Formula; Case; Functional; Remark; Result
a-InGaZnO4 (low density, 4.75 g/cc); "In atom (with a share of the trapped electrons; neighbours O at 2.15 and 2.28 Å; nearest metal In at 3.42 Å; 3.87 Å from the defect) at an O vacancy holding one H (charge -1; as H on metal; the missing O was bonded to 1 Ga and 2 Zn; nearest metals Ga at 1.8 Å, Zn at 2.3 Å, Zn at 2.7 Å, In at 3.1 Å and Ga at 3.8 Å)"; r²SCAN; "such values missed their lab check, which had only other elements; a learned potential made the glass; metals trap two of the electrons, and in HSE06 such forms are almost never as stable as charge +1; the sign means little, as η is near 1"; "quadrupole coupling C_Q of ¹¹⁵In 392 MHz; field-gradient asymmetry η 0.90"
amorphous In2O3; "In atom (bonded to 6 O; 2.64 Å from the defect) at interstitial H (charge -1; as a hydroxyl; nearest metals In at 2.6 Å, In at 2.7 Å, In at 2.8 Å, In at 2.9 Å and In at 3.0 Å)"; HSE06 on r2SCAN geometries; "such values missed their lab check, which had only other elements; a learned potential made the glass; metals trap two of the electrons, and in HSE06 such forms are almost never as stable as charge +1; includes a lasting rearrangement of the glass"; quadrupole coupling C_Q of ¹¹⁵In 182 MHz
amorphous 10:1:1 indium-gallium-zinc oxide; "In atom (bonded to 5 O; 3.32 Å from the defect) at interstitial H (charge -1; as H on metal; nearest metals In at 1.8 Å, In at 1.8 Å, In at 3.2 Å, In at 3.3 Å and In at 3.5 Å)"; HSE06 on r2SCAN geometries; "such values missed their lab check, which had only other elements; a learned potential made the glass; usually not the lowest form at this charge; includes a lasting rearrangement of the glass; the sign means little, as η is near 1"; quadrupole coupling C_Q of ¹¹⁵In -169 MHz
amorphous 2:1:1 indium-gallium-zinc oxide; In atom (bonded to 5 O at 2.13 to 2.22 Å), quenched, defect-free, sample ID 7; r2SCAN with semicore states; "such values missed their lab check, which had only other elements; a learned potential made the glass"; quadrupole coupling C_Q of ¹¹⁵In 301 MHz
amorphous indium-gallium oxide (3:1 In:Ga); "In atom (bonded to 6 O; 2.79 Å from the defect) at interstitial H (charge +1; as a hydroxyl; nearest metals In at 2.6 Å, In at 2.7 Å, In at 2.8 Å, Ga at 2.9 Å and In at 3.5 Å)"; LAK on r2SCAN geometries; "such values missed their lab check, which had only other elements; a learned potential made the glass"; quadrupole coupling C_Q of ¹¹⁵In -181 MHz
amorphous indium-zinc oxide (1:1 In:Zn); "In atom (bonded to 5 O; 3.71 Å from the defect) at an O vacancy holding one H (charge +1; as H on metal; the missing O was bonded to 4 In; nearest metals In at 2.1 Å, In at 2.1 Å, In at 2.4 Å, In at 2.5 Å and In at 3.6 Å)"; r²SCAN; "such values missed their lab check, which had only other elements; a learned potential made the glass"; "quadrupole coupling C_Q of ¹¹⁵In 358 MHz; field-gradient asymmetry η 0.08"
amorphous 4:2:3 indium-gallium-zinc oxide; In atom (bonded to 5 O at 2.06 to 2.52 Å), quenched, defect-free, sample ID 4; r2SCAN with semicore states; "such values missed their lab check, which had only other elements; a learned potential made the glass"; quadrupole coupling C_Q of ¹¹⁵In -225 MHz
amorphous 5:1:3 indium-gallium-zinc oxide; In atom (bonded to 5 O at 2.02 to 2.36 Å), quenched, defect-free, sample ID 3; r2SCAN with semicore states; "such values missed their lab check, which had only other elements; a learned potential made the glass"; quadrupole coupling C_Q of ¹¹⁵In 224 MHz
amorphous 3:1:2 indium-gallium-zinc oxide; "In atom (bonded to 5 O; 3.93 Å from the defect) at interstitial H (charge -1; as H on metal; nearest metals Zn at 1.7 Å, In at 1.9 Å, Ga at 2.4 Å, Zn at 3.2 Å and In at 3.3 Å)"; r²SCAN; "such values missed their lab check, which had only other elements; a learned potential made the glass; usually not the lowest form at this charge; the sign means little, as η is near 1"; "quadrupole coupling C_Q of ¹¹⁵In 127 MHz; field-gradient asymmetry η 0.91"
amorphous 1:1:2 indium-gallium-zinc oxide; "In atom (with a share of the trapped electrons; neighbours O at 2.14, 2.15 and 2.26 Å; nearest metal Zn at 2.53 Å; 2.33 Å from the defect) at an O vacancy holding one H (charge -1; as H on metal; the missing O was bonded to 1 In, 1 Ga and 2 Zn; nearest metals Zn at 2.1 Å, In at 2.3 Å, Zn at 2.3 Å, Ga at 2.5 Å and Ga at 3.4 Å)"; LAK on r2SCAN geometries; "such values missed their lab check, which had only other elements; a learned potential made the glass; metals trap two of the electrons, and in HSE06 such forms are almost never as stable as charge +1; includes a lasting rearrangement of the glass"; "quadrupole coupling C_Q of ¹¹⁵In -335 MHz; field-gradient asymmetry η 0.41"
amorphous 4:1:1 indium-gallium-zinc oxide; In atom (bonded to 6 O at 2.08 to 2.44 Å), quenched, defect-free, sample ID 4; HSE06 on r2SCAN geometries; "such values missed their lab check, which had only other elements; a learned potential made the glass; the sign means little, as η is near 1"; quadrupole coupling C_Q of ¹¹⁵In 199 MHz
amorphous In-Ga oxide (In:Ga = 1:2); "In atom (bonded to 5 O; 3.87 Å from the defect) at interstitial H (charge -1; as a hydroxyl; nearest metals Ga at 2.5 Å, In at 2.6 Å, Ga at 2.7 Å, In at 2.7 Å and In at 3.5 Å)"; LAK on r2SCAN geometries; "such values missed their lab check, which had only other elements; a learned potential made the glass; metals trap two of the electrons, and in HSE06 such forms are almost never as stable as charge +1; includes a lasting rearrangement of the glass"; quadrupole coupling C_Q of ¹¹⁵In -158 MHz
amorphous 2:1:3 indium-gallium-zinc oxide; "In atom (bonded to 5 O; 2.65 Å from the defect) at interstitial H (charge +1; as a hydroxyl; nearest metals Zn at 2.5 Å, In at 2.7 Å, In at 2.7 Å, In at 2.7 Å and Zn at 2.9 Å)"; r²SCAN; "such values missed their lab check, which had only other elements; a learned potential made the glass; includes a lasting rearrangement of the glass"; "quadrupole coupling C_Q of ¹¹⁵In 136 MHz; field-gradient asymmetry η 0.40"
amorphous 3:1:1 indium-gallium-zinc oxide; "In atom (bonded to 6 O; 3.90 Å from the defect) at interstitial H (charge +1; as a hydroxyl; nearest metals In at 2.5 Å, Ga at 2.6 Å, In at 2.7 Å, In at 2.7 Å and In at 2.8 Å)"; HSE06 on r2SCAN geometries; "such values missed their lab check, which had only other elements; a learned potential made the glass"; quadrupole coupling C_Q of ¹¹⁵In 192 MHz
amorphous 2:2:1 indium-gallium-zinc oxide; In atom (bonded to 6 O at 2.14 to 2.30 Å), quenched, defect-free, sample ID 1; r2SCAN with semicore states; "such values missed their lab check, which had only other elements; a learned potential made the glass"; quadrupole coupling C_Q of ¹¹⁵In 173 MHz
amorphous 1:3:2 indium-gallium-zinc oxide; "In atom (bonded to 5 O; 2.95 Å from the defect) at an O vacancy holding two H (charge +2; as one H on metal and a hydroxyl; the missing O was bonded to 1 In, 1 Ga and 2 Zn; nearest metals Ga at 1.7 Å, Zn at 2.1 Å, Zn at 2.3 Å, In at 2.8 Å and Ga at 3.5 Å)"; HSE06 on r2SCAN geometries; "such values missed their lab check, which had only other elements; a learned potential made the glass"; quadrupole coupling C_Q of ¹¹⁵In -311 MHz
amorphous In-Ga oxide (In:Ga = 2:1); "In atom (bonded to 6 O; 3.49 Å from the defect) at interstitial H (charge -1; as a hydroxyl; nearest metals Ga at 2.4 Å, In at 2.5 Å, Ga at 2.6 Å, In at 2.6 Å and In at 2.7 Å)"; r²SCAN; "such values missed their lab check, which had only other elements; a learned potential made the glass; metals trap two of the electrons, and in HSE06 such forms are almost never as stable as charge +1"; "quadrupole coupling C_Q of ¹¹⁵In -225 MHz; field-gradient asymmetry η 0.87"
amorphous indium-zinc oxide (1:5 In:Zn); In atom (bonded to 6 O at 2.14 to 2.47 Å), quenched, defect-free, sample ID 1; HSE06 on r2SCAN geometries; "such values missed their lab check, which had only other elements; a learned potential made the glass"; quadrupole coupling C_Q of ¹¹⁵In 187 MHz
amorphous indium-gallium oxide (1:5 In:Ga); "In atom (bonded to 5 O; 2.75 Å from the defect) at interstitial H (charge +1; as a hydroxyl; nearest metals Ga at 2.4 Å, Ga at 2.5 Å, In at 2.7 Å, Ga at 2.8 Å and Ga at 3.0 Å)"; LAK on r2SCAN geometries; "such values missed their lab check, which had only other elements; a learned potential made the glass; the sign means little, as η is near 1"; quadrupole coupling C_Q of ¹¹⁵In 240 MHz
amorphous 5:1:6 indium-gallium-zinc oxide; "In atom (bonded to 6 O; 3.88 Å from the defect) at an O vacancy holding one H (charge +1; as H on metal; the missing O was bonded to 1 In and 3 Zn; nearest metals Zn at 1.8 Å, In at 2.1 Å, Zn at 2.4 Å, Zn at 2.4 Å and In at 3.6 Å)"; LAK on r2SCAN geometries; "such values missed their lab check, which had only other elements; a learned potential made the glass"; quadrupole coupling C_Q of ¹¹⁵In -158 MHz
amorphous indium-zinc oxide (5:1 In:Zn); "In atom (bonded to 6 O; 2.61 Å from the defect) at interstitial H (charge +1; as a hydroxyl; nearest metals In at 2.4 Å, Zn at 2.5 Å, In at 2.6 Å, Zn at 2.9 Å and In at 3.2 Å)"; LAK on r2SCAN geometries; "such values missed their lab check, which had only other elements; a learned potential made the glass"; quadrupole coupling C_Q of ¹¹⁵In 113 MHz